formula & case & method & remark & energy of the crystal that it was cut from relative to the bulk monoclinic (P21/c) phase [meV per cation] \\
\hline
substrate-free film of 5 cation planes cleaved parallel to (111) from a rhombohedral HfO$_{2}$ crystal (R3) & indexed on a 5.1 × 5.1 × 5.1 Å cell, with 2 × (O replaced by NH) on each face per 44 Å² cell, faces named by its polarization as cut & r2SCAN+rVV10 & not checked against measurements & 189.1 \\
substrate-free Hf$_{0.5}$Zr$_{0.5}$O$_{2}$ film 8 cation layers thick, cut parallel to the (100) plane of the tetragonal P42/nmc crystal & indexed on a 3.6 × 3.6 × 5.2 Å cell, Hf and Zr in alternate planes, with 1 × (O added as a peroxide) on each face per 37 Å² cell & one-shot HSE06 on r2SCAN+rVV10 orbitals and geometries & not checked against measurements & 125.5 \\
Pbcn ZrO$_{2}$ (100) slab in vacuum (6 cation layers) & indexed on a 5.0 × 5.6 × 5.2 Å cell, with 1 × (O replaced by 2 F) on each face per 29 Å² cell & HSE06 on r2SCAN+rVV10 geometries & not checked against measurements & 112.1 \\